Calculations on a missing oxygen atom near the interface of o-Hf0.5Zr0.5O2(100) on a-SiO2 (0.6 Å into the amorphous SiO2 from interface 1, at a site bonded to 1 Hf + 1 Si) with hybrid DFT (HSE06) (remark: one site in one model; one charge is only metastable; includes a wider rearrangement of the stack; not converged with the cell's size; this method missed its lab check) yield a transition level above valence band of orthorhombic Hf0.5Zr0.5O2 (+2/+1) of 5.61 eV, a transition level below conduction band of orthorhombic Hf0.5Zr0.5O2 (+2/+1) of -0.04 eV, a transition level above valence band of amorphous SiO2 (+2/+1) of 6.16 eV and a transition level below conduction band of amorphous SiO2 (+2/+1) of 1.31 eV.